r2SCAN+SOC predicts that a (001) slab of CaLa$_4$N$_4$ (I4/m, #87) (thickness t = 7.9 Å) has a calculated band gap of 0.0 eV. RS-DDH gives the point defect Zr$_{\mathrm{Ti}}$ in Li$_2$Ag$_2$TiS$_4$ (I$\bar{4}$2m, #121) (substituted fraction x = 1/4) a calculated max. energy gap near E$_F$ of 2.959 eV and a calculated energy separation between the highest filled and lowest empty states of 2.959 eV. TM predicts that a (100) slab of SrCa$_2$Zn$_2$ (I4/mmm, #139) (thickness t = 9.8 Å) has a workfunction of 2.8 eV. DFT (r2SCAN) gives Mg$_6$NiO$_8$ (Fm$\bar{3}$m, #225) a longitudinal acoustic velocity (polycrystalline average) of 9.006 km/s, a transverse sound velocity v$_t$ of the polycrystalline aggregate of 5.513 km/s and an elastic-constant Debye temperature T$_D$ of 851.8 K. DFT (PBEsol) predicts that Pb$_7$SSe$_2$Te$_4$ (P1, #1) has a lattice parameter a of 4.437 Å, a lattice constant b of 9.914 Å and a length of lattice vector c of 10.81 Å. r2SCAN+rVV10 gives an ultrathin sheet of MnNiS$_4$ (C2/m, #12) (number of layers: 2) a mean nearest-neighbor separation of 2.276 Å, a vertical height h between the lowest and highest atoms of 8.141 Å and an average interlayer spacing of 5.559 Å. HSE06@PBE predicts that a (11$\bar{2}$0) slab of rhombohedral KO$_3$I (R3m, #160) (thickness t = 9.2 Å) has an EA of 2.6 eV. DFT (r2SCAN) predicts that ordered Ag$_2$Si$_{0.5}$Ge$_{0.5}$S$_3$ (Cm, #8) has a strong-absorption onset (α = 10 μm⁻¹) of 2.141 eV, a R at 589 nm of 26.35 %, a real refractive index (589 nm) of 3.046, an extinction coefficient k at 589 nm of 0.417, a real refractive index (193 nm) of 2.162 and an extinction coefficient k at 193 nm of 1.406. v2-sregTM predicts that the (001) surface of SrMg2Pt (Cmcm) (12.2 Å film) has a calculated band gap of 0.0 eV. HISS gives Pd$_4$NiIn$_5$ (P4/mmm, #123) an electronic density of states near the Fermi level (within about 0.2 eV) of 0.246 states/eV per atom. DFT (PBEsol) predicts that Ti$_5$Nb$_2$ (C2/c, #15) has a lowest q = 0 optical phonon frequency ν$_{opt}$ (minus sign if imaginary) of 19.06 cm^-1. rev-vdW-DF2 gives Nb$_2$CSe$_2$ (R$\bar{3}$m, #166) an E$_f$ of -0.9 eV per atom. DFT-LDA gives a neutral Y-on-Sc antisite (site 1 of 3) in YScN2 (C2) (36-atom cell, from the pure elements) (remark: doubtful: it includes the strain energy of another functional's geometry) a formation enthalpy of 0.2 eV. r2SCAN+D3(BJ) gives a (010) slab of YNb$_2$O$_6$ (C2/m, #12) (thickness t = 7.6 Å) a workfunction of 3.3 eV. vdW-DF2 predicts that the point defect V$_{\mathrm{O}}$[0] (next to 1 Mn and 1 Nb) in Ba$_3$MnNb$_2$O$_9$ (P$\bar{3}$m1, #164) (calculated in a cell of 30 atoms) has a total spin magnetic moment of the cell of 8.008 μ_B and a largest atomic spin magnetic moment of 4.274 μ_B. PET-MAD-S 1.6 (machine-learned potential) predicts that ordered CdSnP$_{1.5}$Sb$_{0.5}$ (C2, #5) has a bulk elastic modulus of 55 GPa.